Computed values

[HSEsol] Cd2MgSTe2(11-20) [P3m1], slab thickness = 8.8 Å: calculated Eg^dir = 2.435 eV
[PBEsol] Sc5Pd4Au [P4/mmm], (110) surface, 9.2 Å film: specific surface energy = 1.27 J/m²